{"formula": "initially bare NiSi(010) surface (Pnma, shortest axis b) at an adsorbed Cl coverage of 0.9 nm⁻²", "case": "reaction 1/2 Cl2(g) → Cl(surface), 1.13 nm² supercell", "xc": "rev-vdW-DF2//r2SCAN+rVV10", "remark": "not checked against measurements; the starting surface has a lower form", "mean reaction energy (from zero up to this coverage) [eV]": -2.34}
{"formula": "amorphous Si₃N₄ film surface with NH₂ and NH site densities of 4.3 and 4.3 nm⁻², respectively", "case": "reaction N-H* + SnCl4 → N-SnCl3* + HCl, 1.16 nm² surface unit cell, gas-phase pressure of 10 Pa", "xc": "transition-state theory on rev-vdW-DF2//r2SCAN+rVV10", "remark": "not checked against measurements; its edge-sharing tetrahedra may be unusually reactive; one patch of a glass that a learned potential made; the slab has a lower form", "Arrhenius activation energy of desorption of the gaseous product (250 °C) [eV]": 0.31, "log10 of the rate constant of desorption of the gaseous product in s⁻¹ (250 °C)": 11.8}
{"formula": "ZrN", "sg": "Fm-3m", "case": "randomly placed Al atoms on Zr sites, 12.0 per 100 lattice sites, or 24% of the Zr sites", "xc": "PBEsol", "density of states at the Fermi level [states/(eV atom)]": 0.25}
{"formula": "PhSH adsorbed on TiN(111), with a full layer of NH in the places of the next N", "case": "coverage 1.08 per nm², intact", "xc": "rev-vdW-DF2", "remark": "not checked against measurements; an idealized termination", "adsorption energy (negative if bound) [eV]": -0.52}
{"formula": "wurtzite Zn₀.₈₃₃Be₀.₁₆₇O, 180° domain wall, (101̄0) wall plane", "case": "IDB* zigzag inversion boundary, a single random decoration of 216 lattice sites", "xc": "r2SCAN+rVV10", "lattice constant a (of a single domain) [Å]": 3.129, "lattice constant c (of a single domain) [Å]": 5.063}
{"formula": "wurtzite Al₀.₆₇Sc₀.₃₃N co-doped with Ca on 4.17% of cation sites and O on 4.17% of anion sites", "case": "no applied stress, one SQS realization with cell contents Al₃₀Sc₁₆Ca₂N₄₆O₂", "xc": "HSE06", "static permittivity perpendicular to c (at fixed strain)": 9.35, "static permittivity along c (at fixed strain)": 14.25}
{"formula": "amorphous InGaZnO4 of low density (4.75 g/cm³)", "case": "O atom (bonded to 2 In, 1 Ga and 1 Zn; 3.34 Å from the defect) at an O vacancy (charge +2; the missing O was bonded to 1 In and 2 Ga; nearest metals In at 2.5 Å, Ga at 2.6 Å, Ga at 2.8 Å, Zn at 3.3 Å and Zn at 3.3 Å)", "xc": "LAK on r2SCAN geometries", "remark": "such values missed their lab check; a learned potential made the glass; the sign means little, as η is near 1", "quadrupole coupling C_Q of ¹⁷O [MHz]": 3.44}
{"formula": "alpha-SnO", "sg": "P4/nmm", "case": "interstitial Ta, with the pure elements as reservoirs", "xc": "HSE06", "remark": "an unsure finite-size correction; a lower state may be missing; a hybrid suits this metal reservoir poorly; not checked against measurements", "formation energy with Fermi level in mid gap [eV]": 2.18, "most stable charge with Fermi level in mid gap [e]": 2, "formation energy with Fermi level at valence band top (charge +3) [eV]": 1.80, "formation energy with Fermi level at valence band top (charge +2) [eV]": 1.84, "formation energy with Fermi level at valence band top (charge +1) [eV]": 2.03, "formation energy with Fermi level at valence band top (charge 0) [eV]": 2.25}
{"formula": "clean platinum (111) surface", "case": "bis(dimethylamino)dimethylsilane adsorbed, surface cell area 1.07 nm²", "xc": "r2SCAN+rVV10", "remark": "its electronic state is in doubt", "change in the cell's dipole moment on adsorption (positive if its positive end points outward) [e Å]": 1.34, "change in work function on adsorption [eV]": -2.28, "zero-point correction to the adsorption energy [eV]": 0.07, "harmonic entropy of adsorption (250 °C, 1 bar) [J/(mol K)]": -244}
{"formula": "α-cristobalite SiO₂(101) surface with 4.9 single silanol groups per nm²", "case": "Si atom (in C4H12NOSi; bonded to O, N and C, and to O of the surface) of the adsorbed product of the step O-SiMe2(NMe2)* + N2O → O-SiMe(NMe2)(OMe)* + N2 (earlier: SiMe2(NMe2)2 binds at O-H and loses NMe2 as HNMe2), surface concentration Γ = 0.61 nm⁻²", "xc": "r2SCAN ΔSCF on r2SCAN+rVV10 geometries", "remark": "not checked against measurements; the product may have lower forms", "core-level Si 2p3/2 binding-energy shift (relative to Si bonded to 2 N and 2 C in gaseous SiMe2(NMe2)2) [eV]": 1.77, "initial-state part of the Si 2p3/2 shift (relative to Si bonded to 2 N and 2 C in gaseous SiMe2(NMe2)2) [eV]": 2.09, "final-state (screening) part of the Si 2p3/2 shift (relative to Si bonded to 2 N and 2 C in gaseous SiMe2(NMe2)2) [eV]": -0.32}
{"formula": "Zr on Mo's site beside a vacancy of Se in free-standing monolayer 2H-MoSe2", "xc": "r2SCAN+rVV10", "remark": "such values missed their lab check", "transition level above valence band (+1/0) [eV]": -0.19, "transition level below conduction band (+1/0) [eV]": 1.76, "transition level relative to the vacuum level (+1/0) [eV]": -5.77, "transition level above valence band (0/-1) [eV]": 0.61, "transition level below conduction band (0/-1) [eV]": 0.96, "transition level relative to the vacuum level (0/-1) [eV]": -4.97}
{"formula": "polar orthorhombic (Pca21) Hf0.25Zr0.75O2 with uncompensated vacancies on 4.69% of the O sites", "case": "stress-free, one quasi-random Zr24Hf8O61 cell, single domain, axis 1 the long one and 3 along the polarization as counted from fluorite", "xc": "PBEsol", "remark": "not checked against measurements", "piezoelectric constant d33 [pm/V]": -5.3, "piezoelectric constant d31 [pm/V]": -1.0, "piezoelectric constant d32 [pm/V]": -2.4, "piezoelectric constant d15 [pm/V]": -2.5, "piezoelectric constant d24 [pm/V]": 8.8, "piezoelectric constant d33,f of a clamped film (along c) [pm/V]": -6.55}
{"formula": "gaseous methoxo(methyl)bis(methylcyclopentadienyl)zirconium (Zr(MeCp)2Me(OMe))", "case": "Zr atom (bonded to O and 11 C), free molecule", "xc": "RPBE ΔSCF on r2SCAN+rVV10 geometries", "remark": "its lab check passed, but lacked some of these elements; less sure for a transition metal in a compound", "core-level Zr 3d5/2 binding-energy shift (relative to Zr bonded to 4 Cl in gaseous ZrCl4) [eV]": -3.40}
{"formula": "w-ZnO:Cd with Cd at 25% of cation sites", "case": "(0001) film, biaxial strain ε = +3%, one Zn₃₆Cd₁₂O₄₈ quasirandom cell, no domain walls", "xc": "r2SCAN+rVV10", "remark": "this method missed its lab check", "piezoelectric constant d33,f of a clamped film (along its normal) [pm/V]": 15.86}
{"formula": "Al₂Ru₃La₅", "sg": "No. 199", "case": "r²SCAN geometry", "xc": "r2SCAN + Boltzmann transport with a constant mean free path", "remark": "this method missed its lab check; the bands' parts of the mean Hall coefficient nearly cancel, so unequal scattering could change even its sign", "ordinary weak-field Hall coefficient at 295 K (negative if electron-like) [×10⁻¹⁰ m³/C]": 1.58}
{"formula": "bond scission of adsorbed CH₃F that gives CH₃* and F* on rhodium (111)", "xc": "optB88-vdW//rev-vdW-DF2", "remark": "not checked against measurements", "reaction energy (each species adsorbed separately) [eV]": -0.30}